First-principles data

| crystal | symmetry | case | method | remark | result |
|---|---|---|---|---|---|
| Cr3Si-type Mo3Al | - | - | DFT (r2SCAN) | - | volume 15.2 Å³/atom |
| AgAl4 | R-3m | +2% uniaxial strain along [11-20], other dimensions held | EAM (force field) | without LO-TO splitting | highest zone-center phonon 278 cm-1 |